Simulation summary

orthorhombic Ge₃Ni₂Rh in Cmmm, Heᵢ; r2SCAN (remark: in a cell of 12 atoms); binding energy of one added He atom -0.55 eV; volume that one added He atom takes up 1.5 Å³
Cu6Si in R-3m, (10-10) surface; r2SCAN; work function 4.66 eV